Calculated properties

[PBEsol] Cd2MgS2Te in Imm2, orthorhombic (remark: doubtful): direction-averaged optical dielectric constant = 6.238, zero-frequency electronic refractive index (directional average) = 2.498